Simulation summary

rev-vdW-DF2 gives Al(CH3)3* dissociation into Al(CH3)2* and CH3* on Rh(100) (remark: this method missed its lab check; it probably has a faster way to split) an activation barrier from the adsorbed reactant of 0.03 eV and an energy of the transition state relative to the gas-phase reactant of -2.30 eV. r²SCAN+rVV10//rev-vdW-DF2 gives the reaction CH3C* → CH3* + C* on Al-terminated D023-ZrAl3(110) (remark: the same calculation in rev-vdW-DF2 missed its lab check) an activation barrier from the adsorbed reactant of 1.42 eV. RPBE//rev-vdW-DF2 gives the reaction cyclo[CCCHCHCHCH]* → cyclo[CCCCHCHCH]* + H* on Si/Ti-terminated Ti5Si3(0001) (remark: the program warned about an electronic state) an activation barrier from the adsorbed reactant of 1.68 eV. rev-vdW-DF2 predicts that the reaction Hf(N(CH3)2)3(NH3)* → Hf(HN(CH3)2)(N(CH3)2)2(NH2)* on Hf/N-terminated HfN(100) (remark: this method missed its lab check) has an activation barrier from the adsorbed reactant of 0.87 eV. r²SCAN+rVV10//rev-vdW-DF2 gives the reaction Ru(CH2CHCHCH2)(PhEt)* → Ru(CH2CHCHCH2)* + PhEt* on Ru(0001) precovered with 7.5 CO per nm² (1.59 nm² cell, PhEt: ethylbenzene) (remark: the same calculation in rev-vdW-DF2 missed its lab check on clean surfaces' barriers; an adsorbate's ring lies on the surface, and has nearly left its metal; an adsorbed state may be short-lived) an activation barrier from the adsorbed reactant of 0.48 eV. r²SCAN+rVV10//rev-vdW-DF2 predicts that the reaction Ir(Me-amd)(CO)2* → Ir(Me-amd)(CO)* + CO* on Ir(111) precovered with 7.4 Si per nm² (1.61 nm² cell, Me-amd: N,N'-dimethylacetamidinate) (remark: the same calculation in rev-vdW-DF2 missed its lab check on clean surfaces' barriers; the surface itself rearranges; the barrier may be far too high, as the path may not begin at the reactant's lowest pose) has an activation barrier from the adsorbed reactant of 1.96 eV. rev-vdW-DF2 predicts that the reaction MoH2Cp2* → MoHCp2* + H* on Mo(110) precovered with 4.6 NH per nm² (1.75 nm² cell) (remark: this method missed its lab check on clean surfaces' barriers; an adsorbate's ring lies on the surface, and has nearly left its metal) has an activation barrier from the adsorbed reactant of 0.13 eV. RPBE//rev-vdW-DF2 predicts that the reaction (Cp)* → cyclo[CCHCHCHCH]* + H* on Si-terminated NiSi2(111) precovered with 5.2 CH3 per nm² (1.15 nm² cell) has an activation barrier from the adsorbed reactant of 1.49 eV, a reverse activation barrier from the separately adsorbed products of 1.22 eV and an energy of the transition state less that on the clean surface, both relative to the gas of 0.87 eV.